The reaction N-H* + AlMe3 → N-AlMe2* + CH4 (first ligand exchange) on 2×1-reconstructed silicon (100) surface with each dimer capped by one NH2 and one H, every NH2 at the same end along the row (computational cell spanning 1.18 nm^2) was studied in r2SCAN+rVV10 (remark: this method missed its lab check on barriers), where its ΔE‡ relative to the adsorbed reactants equals 1.06 eV, its E_TS relative to the separated reactants equals -0.33 eV and its activation barrier for the reverse reaction, starting from the adsorbed products equals 1.16 eV.
The reaction SiMe3(NMe2) → SiMe3* + NMe2* (opening one of the surface's Si-O bonds; SiMe3(NMe2) = (dimethylamino)trimethylsilane) on dehydrated surface of amorphous SiO2 bearing strained, exposed Si centers and 1.4 free OH groups per square nanometer (1.45 nm² periodic slab model) was studied in r2SCAN+rVV10 (remark: this method missed its lab check on barriers; a lower path may exist; an unconfirmed saddle; one patch of a glass that a learned potential made; the slab has a lower form), where its energy barrier with respect to the adsorbed state equals 0.89 eV and its TS energy relative to separated reactants equals -0.97 eV.